Simulation summary

| formula | system | method | remark | result |
|---|---|---|---|---|
| amorphous GaZnO_x (Ga/Zn = 1/2) | O atom (bonded to 1 Ga and 3 Zn; 3.95 Å from the defect) at interstitial H (charge +1; as a hydroxyl; nearest metals Zn at 2.3 Å, Zn at 2.4 Å, Ga at 2.6 Å, Zn at 2.7 Å and Zn at 3.1 Å) | DFT (r2SCAN) | such values missed their lab check; a learned potential made the glass; includes a lasting rearrangement of the glass; the sign means little, as η is near 1 | ¹⁷O quadrupolar coupling constant C_Q -2.48 MHz; quadrupolar asymmetry parameter η_Q 0.93 |
| amorphous InGaO_x (In/Ga = 1/1) | O atom (bonded to 3 In; 2.99 Å from the defect) at an O vacancy (charge +2; the missing O was bonded to 2 In and 2 Ga; nearest metals Ga at 2.0 Å, Ga at 2.1 Å, In at 2.4 Å, In at 2.5 Å and Ga at 3.2 Å) | DFT (r2SCAN) | such values missed their lab check; a learned potential made the glass | ¹⁷O quadrupolar coupling constant C_Q 4.32 MHz; quadrupolar asymmetry parameter η_Q 0.56 |
| amorphous InZnO_x (In/Zn = 2/1) | O atom (bonded to 3 In; 3.39 Å from the defect) at an O vacancy holding two H (charge 0; as two H on metals; the missing O was bonded to 4 In; nearest metals In at 1.9 Å, In at 2.1 Å, In at 2.4 Å, In at 2.6 Å and In at 3.4 Å) | DFT (r2SCAN) | such values missed their lab check; a learned potential made the glass | ¹⁷O quadrupolar coupling constant C_Q 5.57 MHz; quadrupolar asymmetry parameter η_Q 0.48 |
| amorphous InZnO_x (In/Zn = 1/5) | O atom (bonded to 1 In and 3 Zn; 2.96 Å from the defect) at an O vacancy holding one H (charge -1; as H on metal; the missing O was bonded to 2 In and 2 Zn; nearest metals Zn at 1.8 Å, Zn at 2.0 Å, In at 2.3 Å, In at 2.7 Å and Zn at 3.4 Å) | HSE06 on r2SCAN geometries | such values missed their lab check; a learned potential made the glass; it may ionize in a larger cell; metals trap two of the electrons, and in HSE06 such forms are almost never as stable as charge +1 | ¹⁷O quadrupolar coupling constant C_Q -3.30 MHz |
| amorphous In2O3 | O atom (bonded to 3 In; to 4 In without the defect; 2.52 Å from the defect) at an O vacancy (charge +2; the missing O was bonded to 3 In; nearest metals In at 2.1 Å, In at 2.2 Å, In at 2.5 Å, In at 3.4 Å and In at 3.8 Å) | HSE06 on r2SCAN geometries | such values missed their lab check; a learned potential made the glass | ¹⁷O quadrupolar coupling constant C_Q 4.57 MHz |
| amorphous 5:1:6 indium-gallium-zinc oxide | O atom (bonded to 2 In and 1 Zn; to 3 In and 1 Zn without the defect; 3.24 Å from the defect) at an O vacancy (charge 0; the missing O was bonded to 3 In; nearest metals In at 1.5 Å, In at 2.2 Å, In at 2.6 Å, In at 3.5 Å and Zn at 3.5 Å) | LAK on r2SCAN geometries | such values missed their lab check; a learned potential made the glass; includes a lasting rearrangement of the glass | ¹⁷O quadrupolar coupling constant C_Q 1.81 MHz |
| amorphous InGaZnO4 of low density (4.75 g/cm³) | O atom (bonded to 1 In and 2 Ga; 3.21 Å from the defect) at an O vacancy holding two H (charge 0; as two H on metals; the missing O was bonded to 1 In and 3 Zn; nearest metals Zn at 1.8 Å, In at 1.9 Å, Zn at 2.0 Å, Zn at 3.2 Å and Zn at 3.2 Å) | LAK on r2SCAN geometries | such values missed their lab check; a learned potential made the glass; includes a lasting rearrangement of the glass | ¹⁷O quadrupolar coupling constant C_Q 5.27 MHz |
| amorphous InGaO_x (In/Ga = 1/5) | O atom (bonded to 1 In and 2 Ga at 1.85 to 2.12 Å), defect-free, quenched sample 6 | LAK on r2SCAN geometries | such values missed their lab check; a learned potential made the glass | ¹⁷O quadrupolar coupling constant C_Q 5.22 MHz |
| amorphous In-Zn oxide (In:Zn = 1:3) | O atom (bonded to 3 In; 3.46 Å from the defect) at an O vacancy (charge 0; the missing O was bonded to 3 In and 1 Zn; nearest metals In at 1.8 Å, In at 2.0 Å, Zn at 2.5 Å, In at 2.7 Å and In at 3.5 Å) | HSE06 on r2SCAN geometries | such values missed their lab check; a learned potential made the glass; it may ionize in a larger cell | ¹⁷O quadrupolar coupling constant C_Q 4.94 MHz |
| amorphous InZnO_x (In/Zn = 5/1) | O atom (bonded to 3 In and 1 Zn; 3.09 Å from the defect) at interstitial H (charge -1; as a hydroxyl; nearest metals Zn at 2.5 Å, In at 2.7 Å, In at 2.9 Å, In at 2.9 Å and In at 3.1 Å) | LAK on r2SCAN geometries | such values missed their lab check; a learned potential made the glass; it may ionize in a larger cell; metals trap two of the electrons, and in HSE06 such forms are almost never as stable as charge +1; includes a lasting rearrangement of the glass | ¹⁷O quadrupolar coupling constant C_Q -1.60 MHz |
| amorphous In-Ga-Zn oxide (In:Ga:Zn = 2:1:3) | O atom (bonded to 3 In and 1 Zn; 2.98 Å from the defect) at an O vacancy holding one H (charge -1; as H on metal; the missing O was bonded to 3 In and 1 Zn; nearest metals In at 2.0 Å, Zn at 2.4 Å, In at 2.4 Å, In at 2.5 Å and Zn at 2.9 Å) | DFT (r2SCAN) | such values missed their lab check; a learned potential made the glass; metals trap two of the electrons, and in HSE06 such forms are almost never as stable as charge +1; includes a lasting rearrangement of the glass | ¹⁷O quadrupolar coupling constant C_Q 1.70 MHz; quadrupolar asymmetry parameter η_Q 0.18 |
| amorphous InGaO_x (In/Ga = 1/2) | O atom (bonded to 2 In and 2 Ga; 3.40 Å from the defect) at interstitial H (charge +1; as a hydroxyl; nearest metals Ga at 2.3 Å, Ga at 2.5 Å, Ga at 2.6 Å, In at 2.8 Å and In at 2.9 Å) | LAK on r2SCAN geometries | such values missed their lab check; a learned potential made the glass | ¹⁷O quadrupolar coupling constant C_Q 1.48 MHz |
| amorphous 4:1:1 indium-gallium-zinc oxide | O atom (neighbours Ga at 1.89 Å (which has 4 O), Ga at 1.97 Å (4 O), Zn at 2.10 Å (4 O), In at 2.19 Å (5 O); 2.48 Å from the defect) at an O vacancy holding one H (charge -1; as H on metal; the missing O was bonded to 2 In, 1 Ga and 1 Zn; nearest metals Zn at 2.0 Å, In at 2.2 Å, In at 2.3 Å, Ga at 2.5 Å and Ga at 3.3 Å) | DFT (r2SCAN) | such values missed their lab check; a learned potential made the glass; it may ionize in a larger cell; metals trap two of the electrons, and in HSE06 such forms are almost never as stable as charge +1 | ¹⁷O quadrupolar coupling constant C_Q 2.59 MHz; quadrupolar asymmetry parameter η_Q 0.48 |
| amorphous 1:3:6 indium-gallium-zinc oxide | O atom (bonded to 1 In, 1 Ga and 1 Zn; 2.99 Å from the defect) at an O vacancy holding two H (charge 0; as two H on metals; the missing O was bonded to 1 Ga and 3 Zn; nearest metals Ga at 1.6 Å, Zn at 2.1 Å, Zn at 2.2 Å, Zn at 2.7 Å and Zn at 3.4 Å) | HSE06 on r2SCAN geometries | such values missed their lab check; a learned potential made the glass | ¹⁷O quadrupolar coupling constant C_Q 5.03 MHz |
| amorphous InGaO_x (In/Ga = 3/1) | O atom (bonded to 3 In; 3.55 Å from the defect) at an O vacancy holding one H (charge +1; as H on metal; the missing O was bonded to 4 In; nearest metals In at 1.9 Å, In at 2.3 Å, In at 2.6 Å, In at 2.8 Å and In at 3.3 Å) | HSE06 on r2SCAN geometries | such values missed their lab check; a learned potential made the glass | ¹⁷O quadrupolar coupling constant C_Q 6.78 MHz |
| amorphous 3:1:1 indium-gallium-zinc oxide | O atom (bonded to 3 In and 1 Zn; 2.99 Å from the defect) at an O vacancy holding one H (charge +1; as H on metal; the missing O was bonded to 2 In and 1 Ga; nearest metals Ga at 1.8 Å, In at 2.1 Å, In at 2.6 Å, In at 3.2 Å and In at 3.7 Å) | HSE06 on r2SCAN geometries | such values missed their lab check; a learned potential made the glass | ¹⁷O quadrupolar coupling constant C_Q 2.49 MHz |